At the r²SCAN level, the (0001) surface of Zr3Cd2B4 in P-3m1 shows a work function φ of 4.38 eV. According to r²SCAN, the tetragonal AsFeNi (102) surface in P4/nmm, tetragonal has a work function φ of 4.65 eV. At the PBEsol level, the cubic InNiPd2 (211) surface in Fm-3m, cubic (NM calculation) shows a work function φ of 4.70 eV. According to r2SCAN+rVV10, the tetragonal CoTe (001) surface in P4/nmm, tetragonal has a work function φ of 4.57 eV. According to r²SCAN, the hexagonal Li2Mo3N6Ni (0001) surface in P63/mcm, hexagonal has a work function φ of 3.29 eV. At the PBEsol level, the rhombohedral AcFeNi2 (10-14) surface in R-3m, rhombohedral shows a work function φ of 3.40 eV. At the r²SCAN level, the cubic GeV (110) surface in P213, cubic shows a work function φ of 4.80 eV. According to r²SCAN, the (110) surface of LiFe2Ga4 in I4/mmm has a work function φ of 3.44 eV. At the r²SCAN level, the (111) surface of TmFePd6 in P4/mmm shows a work function φ of 4.33 eV. At the r²SCAN level, the (10-12) surface of WFe in P63/mmc shows a work function φ of 4.41 eV. At the r²SCAN level, the (20-21) surface of ZrMn2Pd3 in P-3m1 shows a work function φ of 4.42 eV. At the r2SCAN+rVV10 level, the (10-2) surface of AgSbSe in P21/c shows a work function φ of 4.54 eV. At the r²SCAN level, the orthorhombic NbSV2 (021) surface in Cmcm, orthorhombic shows a work function φ of 4.14 eV. According to r²SCAN, the C14 Laves phase Fe2Ta (21-30) surface has a work function φ of 4.16 eV. At the r2SCAN+rVV10 level, the (10-14) surface of ScZrS2 in R-3m shows a work function φ of 2.96 eV. At the r2SCAN+rVV10 level, the trigonal Co2Rh (01-12) surface in P-3m1, trigonal shows a work function φ of 4.77 eV. According to r²SCAN, the triclinic Bi6O12Ru (10-1) surface in P-1, triclinic has a work function φ of 4.53 eV. According to r²SCAN, the rhombohedral Co3Cu5 (01-15) surface in R-3m, rhombohedral has a work function φ of 4.84 eV. According to r²SCAN, the monoclinic PtSc4Si4 (10-1) surface in C2/m, monoclinic has a work function φ of 3.40 eV. At the r²SCAN level, the (110) surface of CaNbV2N5 in Cmcm shows a work function φ of 3.86 eV. According to PBEsol, the orthorhombic Fe2LiMo3N6 (010) surface in Cmcm, orthorhombic has a work function φ of 3.89 eV. At the r²SCAN level, the (331) surface of Cs2SbBr6 in Fm-3m shows a work function φ of 5.60 eV. At the r²SCAN level, the orthorhombic Fe2MnP3 (101) surface in Pnma, orthorhombic shows a work function φ of 5.04 eV. At the r²SCAN level, the orthorhombic OZr3 (100) surface in Cmmm, orthorhombic shows a work function φ of 3.77 eV. According to r²SCAN, the tetragonal CoMn2Zn (100) surface in P42/mnm, tetragonal has a work function φ of 4.47 eV. According to r²SCAN, the tetragonal CoMn3 (310) surface in P42/mnm, tetragonal has a work function φ of 4.03 eV. According to r²SCAN, the cubic FeGaIr2 (111) surface in Fm-3m, cubic has a work function φ of 4.84 eV. At the r²SCAN level, the trigonal BaGeSn (10-12) surface in P-3m1, trigonal shows a work function φ of 3.24 eV. According to r²SCAN, the tetragonal ordered AuGa1.5Al0.5 (102) surface in P4/nmm, tetragonal has a work function φ of 4.38 eV. According to r²SCAN, the (11-20) surface of ScNi4Al3 in R-3m (no spin) has a work function φ of 4.31 eV. At the PBEsol level, the tetragonal BeCo2 (111) surface in I4/mcm, tetragonal shows a work function φ of 4.70 eV. According to r²SCAN, the (312) surface of Co2B in I4/mcm has a work function φ of 4.76 eV.